Calculated properties

At the r²SCAN-D4//ωB97X-D3(BJ) level, the gas-phase dissociative electron attachment e⁻ + Mo(PMe3)2 → Mo(PMe3)⁻ (as loosely held pieces) + PMe3 (remark: not checked against measurements) shows a thermochemical threshold E<sub>th</sub>(0 K) of 0.64 eV. According to ωB97M-V//ωB97X-D3(BJ), the product complex formed when SnCl<sub>4</sub> exchanges ligands with Al(N(CH<sub>3</sub>)<sub>2</sub>)3 in the gas phase, giving Sn(N(CH<sub>3</sub>)<sub>2</sub>)Cl<sub>3</sub> and Al(N(CH<sub>3</sub>)<sub>2</sub>)2Cl (spin-zero state) (remark: not checked against measurements) has an enthalpy relative to the separated reactants at 298 K of -198.5 kJ/mol. At the G0W0@ωB97X-D3(BJ)//ωB97X-D3(BJ) level, gaseous Ni(OH) (name: hydroxonickel) (remark: not checked against measurements) shows a vertical ionization energy from occupied level 1 (counted from the HOMO, degenerate levels as one) of 8.0 eV, a vertical ionization energy from occupied level 2 (counted from the HOMO, degenerate levels as one) of 9.0 eV, a vertical ionization energy from occupied level 3 (counted from the HOMO, degenerate levels as one) of 9.1 eV, a vertical ionization energy from occupied level 4 (counted from the HOMO, degenerate levels as one) of 9.4 eV, a vertical ionization energy from occupied level 5 (counted from the HOMO, degenerate levels as one) of 9.7 eV and a vertical ionization energy from occupied level 6 (counted from the HOMO, degenerate levels as one) of 9.8 eV. According to transition-state theory with Eckart tunneling on ωB97M-V//ωB97X-D3(BJ), the gas-phase insertion SiH(N(CH3)2)3 + SiF2 → CH3N(CH3)Si(N(CH3)2)(SiHF2)N(CH3)CH3 (remark: this method missed its lab check on rates; may be far slower at low pressure) has a log10 of the reaction efficiency k/k<sub>coll</sub> at 100 °C in the high-pressure limit of -17.4, a log10 of the reaction efficiency k/k<sub>coll</sub> at 200 °C in the high-pressure limit of -14.9, a log10 of the reaction efficiency k/k<sub>coll</sub> at 300 °C in the high-pressure limit of -13.2 and a log10 of the reaction efficiency k/k<sub>coll</sub> at 400 °C in the high-pressure limit of -12.0. At the r²SCAN on HSE06 geometries level, Sc on Hf's site next to interstitial Cu in monoclinic HfO2 in P21/c (charge +1, spin 1/2, about C1 symmetry, nucleus: O with 1 Cu at 1.91 Å and 3 Hf at 2.13 to 2.20 Å, 1.91 Å from the atom with the most spin) shows a ¹⁷O C<sub>Q</sub> of -3.26 MHz and a net unpaired spin inside the atomic Voronoi polyhedron of 0.099 electrons. At the B3LYP-D4/C-PCM level, the third transition state in the aqueous cleavage of the Si-O bond of Si(OSi(OH)3)F2-OSi(OH)3 (a cluster model of SiO2) by acid hydrolysis with H3O⁺ (3 further explicit waters, etchant at 1 mol/L, associative path; at this point: H transfer) shows a Si–O(leaving group) distance of 1.931 angstrom and an imaginary frequency magnitude of 307 cm-1. At the r2SCAN level, CoSi (cobalt silicide) in P2<sub>1</sub>3, cubic (B20 structure, tension along [111], transverse stresses relaxed) shows an effective elastic modulus of the slowest sound wave at tensile strain ε = 20% of 23.2 GPa. At the r²SCAN+rVV10 level, polar orthorhombic (Pca21) ZrO2 with C on 1.56% of the anion sites and compensating vacancies on 1.56% of the O sites (stress-free, Zr32CO62 cell, uniform polarization reversal with the polar and spacer layers swapping roles) shows a V‡ per cation site of 34.09 Å^3 and a computed energy gap (at the transition state) of 2.89 eV. At the r²SCAN+rVV10 level, a free-standing (101) film of 6 cation layers cut from tetragonal (P42/nmc) ZrO2 (indexed on a 3.6 × 3.6 × 5.2 Å cell, bare, doped with 1 Ca for Zr and 1 O vacancy per 45 Å² cell, dopants in the middle layers) (remark: not checked against measurements; the doped film is only metastable) shows a mean effective co-ordination number of calcium of 7.7, a mean distance from Ca to its bonded neighbours of 2.392 angstrom, an average atoms-in-molecules (AIM) charge on calcium of 1.60 e, a closest Ca-to-O-vacancy distance of 4.11 angstrom and a mean Δ(bond vector) far from dopants of 0.14 angstrom. According to r2SCAN, a Ni substitutional on Pt in intermetallic PtAl<sub>2</sub> in Fm-3m, cubic (chemical potentials bounded by the elemental phases or spontaneous vacancy formation, competing compounds not considered) (remark: not checked against measurements) has a heat of solution of bulk nickel at the Pt-rich limit of 1.64 eV and a heat of solution of bulk nickel at the Al-rich limit of -1.26 eV. According to harmonic transition-state theory on RPBE//rev-vdW-DF2, the elementary step WI<sub>2</sub>* + * → WI* + I* on W(110) (remark: a bond is so stretched that an adsorbate may be little more than its pieces; the barrier may be too low, as DFT didn't follow the whole path) has a log10 k<sub>f</sub>(200 °C) in s⁻¹ of 11.0, a log10 k<sub>f</sub>(300 °C) in s⁻¹ of 11.2 and a log10 k<sub>f</sub>(400 °C) in s⁻¹ of 11.4. According to r²SCAN on HSE06 geometries, Pd on Al's site in α-Al2O3 in R-3c (charge -1, spin 1, about C3 symmetry, nucleus: Al with 6 O at 1.79 to 2.01 Å, 3.22 Å from the atom with the most spin, mean of 3 alike) (remark: the isotropic part lacks core polarization) has an isotropic component of the aluminum-27 hyperfine interaction of -1.77 MHz and an axial part b of the aluminum-27 hyperfine interaction (A∥ = A<sub>iso</sub> + 2b) of 0.43 MHz. According to transition-state theory with Eckart tunneling on PW6B95-D3(BJ)//ωB97X-D3(BJ), the gas-phase protolysis GeH4 + CH3SH → GeH3SCH3 + H2 (remark: the same calculation in ωB97M-V missed its lab check on rates) has a log10 of the high-pressure-limit rate constant (cm³ molecule⁻¹ s⁻¹) at 100 °C of -40.8, a log10 of the high-pressure-limit rate constant (cm³ molecule⁻¹ s⁻¹) at 200 °C of -35.2, a log10 of the high-pressure-limit rate constant (cm³ molecule⁻¹ s⁻¹) at 300 °C of -31.3 and a log10 of the high-pressure-limit rate constant (cm³ molecule⁻¹ s⁻¹) at 400 °C of -28.5. At the PBE0-D3(BJ)//ωB97X-D3(BJ) level, the gas-phase reaction Mo(CH<sub>3</sub>O)<sub>2</sub>F<sub>4</sub> + CH<sub>3</sub>OH → Mo(CH<sub>3</sub>O)<sub>3</sub>F<sub>3</sub> + HF (remark: the same calculation in ωB97M-V missed its lab check on activation energies) shows an activation enthalpy ΔH‡ at 298 K for the singlet pathway from isolated reactants of 40.8 kJ/mol. At the r²SCAN with semicore states level, an In atom (bonded to 6 O at 2.13 to 2.28 Å) in In-Ga-O in the amorphous phase (In:Ga at. ratio 1:1) (pristine, quenched model 7) (remark: such values missed their lab check, which had only other elements; a learned potential made the glass) shows a QCC C_Q for In-115 of 143 MHz. According to rev-vdW-DF2, subsurface interstitial O under the Ru/Si-terminated CsCl-type RuSi(110) surface (the most weakly bound atom of an adsorbed layer of 9.6 O atoms/nm² (7 per cell), with the others left on the surface, most stable site up to 2.15 Å deep) (remark: the layer reconstructs the surface, and other reconstructions may be lower; a whole plane shifted sideways, so it may depend on the slab's size; metastable, as a structure with another adatom moved lies lower) has a max. host atom displacement (combined effect of all O in the cell) of 1.62 angstrom and an elastic energy stored in the cell's host lattice by all its oxygen atoms of 6.05 eV. According to binary-encounter-Bethe (BEB) theory on Hartree-Fock orbitals with an ωB97M-V threshold, gaseous CoCl2(tmeda) (name: dichloro(tetramethylethylenediamine)cobalt) (remark: not checked against measurements) has a total EI cross section (10 eV) of 0.106 Å². At the r²SCAN+rVV10 level, sphalerite-structure AlN:(Be,Ge) with 4.17 at.% Be and 4.17 at.% Ge relative to all cations (zero stress, one Al<sub>44</sub>Be<sub>2</sub>Ge<sub>2</sub>N<sub>48</sub> special quasirandom structure (SQS)) (remark: not checked against measurements) shows a relative energy with respect to the wurtzite phase of 52.2 meV per formula unit. According to PBEsol, Al<sub>0.67</sub>Sc<sub>0.33</sub>N with 4.17% of anion sites occupied by As, in the layered hexagonal form held flat (zero stress, one Al<sub>32</sub>Sc<sub>16</sub>N<sub>46</sub>As<sub>2</sub> special quasirandom structure (SQS)) (remark: the same calculation in HSE06 missed its lab check) has a computed energy gap (counting any defect levels) of 1.22 eV. At the binary-encounter-Bethe (BEB) theory on G0W0 levels//ωB97X-D3(BJ) level, gaseous CuF(hfac) (name: fluoro(hexafluoroacetylacetonato)copper) (remark: not checked against measurements) shows a total EI cross section (12 eV) of 0.106 Å², a total EI cross section (15 eV) of 0.742 Å², a total EI cross section (20 eV) of 3.30 Å², a total EI cross section (30 eV) of 9.35 Å², a total EI cross section (50 eV) of 16.4 Å² and a total EI cross section (70 eV) of 19.6 Å². At the rev-vdW-DF2 level, the band of the symmetric Ta-Cl stretch of Cl bonded to Ir and Ta (one mode per cell) at the reacting site after the step TaCl5 → TaCl4* + Cl* on bare Ir(111) (1.0 nm² cell) (remark: the product may have lower forms) shows an average length of the bonds undergoing the stretching vibration of 2.431 angstrom. At the level of a mean-field microkinetic model on optB88-vdW//rev-vdW-DF2 (worse than guessing on published processes), the three-step Cp2Ni/O<sub>2</sub>/CH<sub>3</sub>OH thermal ALD process for Ni on a Ni(111) surface (doses: 10 Pa for 2 s then 100 Pa for 10 s then 100 Pa for 10 s, with 5 s purges) (remark: this model missed its lab check; the model has no sink for the precursor's carbon, so any that stays limits growth; no sign that the precursor is stable; saturation is unsure, as dense layers rebuild the surface) shows a top of the ALD temperature window over a 50 to 400 °C sweep of 400 °C. According to HSE06, a Ta interstitial in MgZnSe<sub>2</sub> (magnesium zinc selenide) in P-4m2, tetragonal (alloy with ordered site occupancies) has a closest tantalum–selenium distance, charge state +3 of 2.64 angstrom, a closest tantalum–selenium distance, charge state +2 of 2.74 angstrom, a closest tantalum–zinc distance, charge state +1 of 2.54 angstrom and a closest tantalum–selenium distance, charge state 0 of 2.46 angstrom. According to ωB97M-V//ωB97X-D3(BJ), the gas-phase reaction Si(CH3)3(N(CH3)2) + SiCl(OSiH3)3 → SiCl(CH3)3 + Si(OSiH3)3(N(CH3)2) (second reactant: a molecular model of a chloride; surface modeled: silica) (remark: not checked against measurements) has a reaction Gibbs energy Δ<sub>r</sub>G at 100 °C and 1 bar of -26.9 kJ/mol, a reaction Gibbs energy Δ<sub>r</sub>G at 200 °C and 1 bar of -26.4 kJ/mol, a reaction Gibbs energy Δ<sub>r</sub>G at 300 °C and 1 bar of -26.1 kJ/mol and a reaction Gibbs energy Δ<sub>r</sub>G at 400 °C and 1 bar of -25.8 kJ/mol.